First-principles data

NiPt3RhW (Cmcm, #63) / PBEsol / elastic Debye temperature 325.3 K
SrAgZn2In (Imm2), (100) surface, 8.6 Å film / HSE06 / calculated band gap 0.00 eV
CuCoMgO4 (Imma, #74) / PBEsol / density of states within about 0.4 eV of the Fermi level 0.584 states/eV per atom / spin polarisation near the Fermi level -8.93 % / largest spin moment on one atom 0.373 μB
ordered Mg0.25Cd0.25Zn0.5Te (Amm2, #38), Cu_Zn, 1-in-8 replacement / r2SCAN / lattice constant a 4.402 Å / lattice constant b 8.880 Å / lattice constant c 12.77 Å / mean distance from the doped site to its 4 nearest neighbours 2.600 Å / change in volume per atom -0.825 %
filled β-Mn-type Pd2Mo3N(001) surface, film thickness 10.2 Å / HSE03 / calculated band gap 0.00 eV
Fe6MnCo2 (R-3) / PBEsol / bulk modulus 213 GPa
NiCaSi3(100) surface (I4mm, #107), film thickness 4.0 Å / HSE12s / work function 4.20 eV
H3Sn2PCO3Cl2 (P-1, #2), As_C, 1-in-4 replacement / rVV10 / net spin moment of the cell 1 μB / largest spin moment on one atom 0.136 μB